| Formula | Case | Method | Remark | CB group velocity divided by that of the pristine host, corrected for supercell folding and taken at the level one electron per impurity atom would reach | Bloch character of the unfolded conduction band at the filling level for one electron per dopant atom [%] | P character of the conduction band at the Fermi level corresponding to one electron per dopant [%] | CB weight on replaced host atom (undoped, at EF for n = N_dopant) [%] |
|---|---|---|---|---|---|---|---|
| F-43m GaAs host with phosphorus incorporated at 3.12% of the arsenic lattice positions (6.9×10²⁰ cm⁻³) | periodic charge-neutral doping, pristine r2SCAN lattice constants, SOC not included | TASK on r2SCAN geometries | not checked against measurements | 0.99 | 99 | 1.7 | 1.2 |